Calculated properties

A neutral Ti-on-vanadium antisite in VTi2O6 (P42/mnm) (36-atom supercell) was studied in DFT-PBEsol, where its average outward relaxation of the first-neighbor shell around the defect equals 0.034 Å and its maximum atomic displacement in the host lattice equals 0.048 Å. A neutral In vacancy (site 2 of 3) in ordered CuIn1.5Ga0.5 (P-4m2) (24-atom supercell) was studied in DFT (r2SCAN), where its average outward relaxation of the first-neighbor shell around the defect equals 0.046 Å and its maximum atomic displacement in the host lattice equals 0.108 Å. Within DFT (r2SCAN), a neutral Al-on-La antisite in LaIrAl (Pnma) (24-atom cell) is found to have an average outward relaxation of the first-neighbor shell around the defect of -0.091 Å and a maximum atomic displacement in the host lattice of 0.249 Å. A neutral Ga-on-In antisite (site 3 of 3) in In3Ga5As8 (Pm) (32-atom cell) was studied in DFT (r2SCAN), where its average outward relaxation of the first-neighbor shell around the defect equals -0.118 Å and its maximum atomic displacement in the host lattice equals 0.145 Å. Within DFT (r2SCAN), a neutral In vacancy (site 3 of 3) in In3Sc2YN6 (Pmm2) (24-atom supercell) is found to have an average outward relaxation of the first-neighbor shell around the defect of 0.180 Å and a maximum atomic displacement in the host lattice of 0.197 Å. A neutral Ni vacancy (next to 3 Co and 9 Ni) in Ni4Co (R-3m) (35-atom supercell) was studied in DFT-PBEsol, where its average outward relaxation of the first-neighbor shell around the defect equals -0.026 Å and its maximum atomic displacement in the host lattice equals 0.029 Å. Within DFT (r2SCAN), a neutral Zn vacancy (site 2 of 2) in Zn3GeSb4 (I-42m) (32-atom cell) is found to have an average outward relaxation of the first-neighbor shell around the defect of -0.540 Å and a maximum atomic displacement in the host lattice of 0.581 Å. A neutral Sr-on-Au antisite in AuSr2 (I4/mcm) (24-atom supercell) was studied in DFT (r2SCAN), where its average outward relaxation of the first-neighbor shell around the defect equals 0.134 Å and its maximum atomic displacement in the host lattice equals 0.391 Å. A neutral Mg vacancy in Sn2Pd4ScMg (R-3m) (32-atom supercell) was studied in DFT (r2SCAN), where its average outward relaxation of the first-neighbor shell around the defect equals 0.045 Å and its maximum atomic displacement in the host lattice equals 0.065 Å. A neutral Zn vacancy (4-fold site) in Sr2Zn3InAl4 (P-4m2) (30-atom cell) was studied in DFT (r2SCAN), where its average outward relaxation of the first-neighbor shell around the defect equals 0.051 Å and its maximum atomic displacement in the host lattice equals 0.111 Å. Within DFT (r2SCAN), a neutral Ag vacancy in Ag2Al3 (R-3m) (35-atom cell) is found to have an average outward relaxation of the first-neighbor shell around the defect of -0.049 Å and a maximum atomic displacement in the host lattice of 0.082 Å. Within DFT (r2SCAN), a neutral Ga-on-Mg antisite in GaMg2Ba2 (C2/c) (40-atom supercell) is found to have an average outward relaxation of the first-neighbor shell around the defect of -0.080 Å and a maximum atomic displacement in the host lattice of 0.210 Å.